First-principles data

DFT-r2SCAN run on NaScGeS4 (C2/m), gap: G0W0, wavelength: 589, thickness: 500 finished: calculated Kane energy parameter of the lowest vertical band-to-band transition = 0.02 eV
DFT-r2SCAN run on LiSi3BO8 (P1), gap: HSE06, wavelength: 589, thickness: 500 finished: calculated Kane energy parameter of the lowest vertical band-to-band transition = 0.04 eV
r2SCAN+rVV10 run on orthorhombic Cs2Mg3Te4 (Ibam), gap: G0W0, wavelength: 589, thickness: 500 finished: calculated Kane energy parameter of the lowest vertical band-to-band transition = 0.00 eV
r2SCAN+rVV10 run on In2Te3 (Cc), gap: G0W0, wavelength: 589, thickness: 500 finished: calculated Kane energy parameter of the lowest vertical band-to-band transition = 2.45 eV
DFT-r2SCAN run on tetragonal CsScGeSe4 (I-4), gap: G0W0, wavelength: 589, thickness: 500 finished: calculated Kane energy parameter of the lowest vertical band-to-band transition = 0.05 eV
r2SCAN+rVV10 run on trigonal MgAl2Se4 (P-3m1), gap: HSE06, wavelength: 589, thickness: 500 finished: calculated Kane energy parameter of the lowest vertical band-to-band transition = 0.81 eV